Formula	Space group	Method	Result
Ge3P2	C2/m	r²SCAN	density 3.84 g/cm³; energy above competing phases 39 meV/atom; cohesive energy 3.66 eV/atom
KCd(CO3)F	P-6, #174	r²SCAN	density 3.78 g/cm³; cohesive energy 4.64 eV/atom